Simulation summary

SnHfN2 [R3m] was studied in HSE06 hybrid DFT, where its calculated bandgap energy equals 1.30 eV.
Within optB88-vdW, ZnNb5S12 [P2/c] is found to have a ΔHf of -0.95 eV per atom.
Within r2SCAN meta-GGA, a (11-1)-oriented La4O4NF surface [P2/m] is found to have an IE (semilocal DFT) of 3.59 eV and a CBM depth below vacuum (semi-local functional) of 1.25 eV.
Within r²SCAN+rVV10, SbP4 [P2/m] is found to have an incompressibility of 36 GPa.
CuNaRb4O3 [C2/m] was studied in r²SCAN+rVV10, where its magnetic moment per atom equals 0.00 Bohr magnetons per atom.
Within r2SCAN meta-GGA, a (001)-oriented Al4La5Br4 surface [I4/mcm] (remark: on (001), nearest to La) is found to have a H2 dissociation barrier relative to the adsorbed molecule at the r2SCAN level of 0.18 eV, a r²SCAN barrier height Eb for dissociative chemisorption of gaseous H2 of 0.08 eV and an energy of the H2 dissociation transition state with the r2SCAN functional of 0.08 eV.
La4RbAs2Te3 [R-3m] was studied in r2SCAN meta-GGA, where its D_calc equals 5.60 g/cm3, its formation energy ΔEcp relative to the most competing phases equals 30 meV atom⁻¹, its E_coh equals 4.72 eV per atom and its total DOS at the Fermi energy equals 0.29 per eV per atom.
inverse spinel magnesium ferrite [Imma] was studied in r2SCAN meta-GGA, where its magnetic moment per atom equals 0.00 Bohr magnetons per atom. Experimentally, MgFe2O4 (spinel, Fd-3m) has a saturation moment per atom of 0.157 μB.
a (100)-oriented Sn5Ir5Os3Ta8Li3Ge3 surface [Pmm2] was studied in r2SCAN meta-GGA (remark: may be polar), where its surface energy γ equals 2.26 J/m^2.
Within r2SCAN meta-GGA, AlIrMnTi [I-4m2] is found to have an incompressibility of 164 GPa.
La7Bi3O6S9 [Cm] was studied in rev-vdW-DF2, where its ΔHf equals -2.29 eV per atom.
The (111) surface of Ta2BC [Cmcm] was studied in DFT (PBEsol), where its surface energy γ equals 2.56 J/m^2.
Be4HgMg3F16 [P-4] was studied in r2SCAN meta-GGA, where its D_calc equals 4.43 g/cm3, its formation energy ΔEcp relative to the most competing phases equals 77 meV atom⁻¹ and its E_coh equals 4.77 eV per atom.
Al6Tl4SiS13 [I-4c2] was studied in r2SCAN meta-GGA, where its ΔHf equals -1.08 eV per atom.
The (112) surface of ZrGa3 [I4/mmm] was studied in r2SCAN meta-GGA, where its surface energy γ equals 1.32 J/m^2.
Within r2SCAN meta-GGA, Cs2As3 [Fddd] is found to have a volume per atom of 40.5 Å3/atom.